CsGaSe2 (C2/c), neutral Se vacancy, 32-atom cell, from the pure elements
functional: PBEsol
defect formation energy: 2.08 eV

Ba2CaSnTe4 (P2/m), neutral Sn vacancy (V(Sn)), 32-atom cell, from the pure elements
functional: PBEsol
defect formation energy: 2.50 eV